Computed values

PBE+D3(BJ) predicts that trigonal WMoS3Se [P3m1] has a lattice constant a of 3.183 Å and a lattice constant c of 12.25 Å. PBEsol gives Sb replacing Pb in rhombohedral Pb2SSe [R-3m] (biaxially strained by +1.5% in the (0001) plane ({111} in cubic notation), substituted fraction 1/14) a lattice constant a of 4.308 Å, a lattice constant c of 20.39 Å, a mean distance from the doped site to its 6 nearest neighbours of 2.848 Å and a change in volume per atom of -0.861 %. PBEsol predicts that Sb substituting for Mg (site 1 of 2) in Mg2SnSiN4 [I-4] (1 in 8) has a lattice constant a of 4.790 Å, a lattice constant c of 8.755 Å, a mean distance from the doped site to its 4 nearest neighbours of 2.321 Å and a change in volume per atom of 2.875 %. PBE predicts that PtMg2 [Fm-3m] has a lattice constant a of 6.278 Å. r²SCAN gives K2WCl6 [Fm-3m] a lattice constant a of 9.774 Å, a density of 3.377 g/cm³, a mean distance to the nearest neighbour of 2.610 Å and a mean distance from Cl to its nearest neighbour of 2.369 Å. In the lab, it shows a = 9.88 Å (K2PtCl6 type). PBEsol predicts that Cu replacing Pt in orthorhombic Hf2IrPtSi2 [Pmc21] (1/4 substitution) has a lattice constant a of 3.855 Å, a lattice constant b of 7.432 Å, a lattice constant c of 6.489 Å, a mean distance from the doped site to its 4 nearest neighbours of 2.448 Å and a change in volume per atom of -0.640 %. r²SCAN predicts that tetragonal Ti4O5 [I4/m] has a lattice constant a of 6.596 Å and a lattice constant c of 4.143 Å. Experiment gives Ti4O5 (I4/m) a = 6.594 Å (ordered tetragonal superstructure, long annealed at 700 and 400 C). PBE gives Ba2NaOsO6 [Fm-3m] a lattice constant a of 8.357 Å. As measured, it has a = 8.287 Å.